compound	space group	experiment	method	remark	result
LaPtGe3	I4mm, tetragonal	-	MGGAC	-	density of states within about 0.2 eV of the Fermi level 0.249 states/eV per atom
cadmium(II) selenide	I4/m, tetragonal	CdSe (phase not stated): band gap = 1.8 eV (bulk value)	CAM-B3LYP	-	calculated band gap 3.99 eV
AgTaSe3	Cmcm	-	hybrid DFT (HSE06)	doubtful: it includes the strain energy of another functional's geometry	formation energy -0.64 eV/atom
ordered Zr2Fe2Al0.5Ga0.5	C2/m, monoclinic	-	DFT (PBEsol)	-	longitudinal speed of sound in a polycrystal 5.597 km/s; transverse speed of sound in a polycrystal 2.678 km/s; elastic Debye temperature 358.5 K
ordered BaSr0.5Ca0.5Sb	P-4m2, tetragonal	-	r²SCAN+SOC	doubtful: the average over energy may be far from the value at the Fermi level itself, and can even change the other way	density of states within about 0.2 eV of the Fermi level 1.563 states/eV per atom
Ag2PdPt5	Amm2, orthorhombic	-	hybrid DFT (HSE06)	-	formation energy 0.02 eV/atom
MoVN2	P-6	-	DFT (LDA)	doubtful: it includes the strain energy of another functional's geometry	formation energy -1.43 eV/atom
CaIn2PbBr6	R3, rhombohedral	-	DFT (PBEsol)	-	hole mass (harmonic mean over directions) 2.638 m_e; shear modulus (Hill average) 4.85 GPa; Young's modulus (Hill average) 13.47 GPa; elastic constant C11 30.68 GPa; elastic constant C12 22.64 GPa
KMg4Bi3	R-3m, rhombohedral	-	DFT (r2SCAN)	-	volume 32.2 Å³/atom
InGaPSb	P3m1	-	WC	without LO-TO splitting	highest zone-center phonon 333 cm-1
Ga2Se5	C2/m, monoclinic	-	HSE06+D3(BJ)	-	volume 23.4 Å³/atom
ordered LiZnAs0.25P0.75	Cm, monoclinic	-	DFT (PBEsol)	-	volume 15.1 Å³/atom
NaLi2YSb2	P-3m1, trigonal	-	DFT (PBEsol)	without LO-TO splitting	highest zone-center phonon 375 cm-1
Y4ZnAl	P4/mmm	-	PET-OMat-S (machine-learned potential)	-	lowest optical phonon at the zone centre (negative if imaginary) 67.86 cm⁻¹
SrTiPt2Ga	I-4m2, tetragonal	-	rSCAN	-	calculated band gap 0.00 eV
ordered Mg0.5Zn0.5S	I-42d, tetragonal	-	DFT (r2SCAN)	-	lattice constant a 5.538 Å; lattice constant c 11.01 Å; density 3.026 g/cm³; mean distance to the nearest neighbour 2.369 Å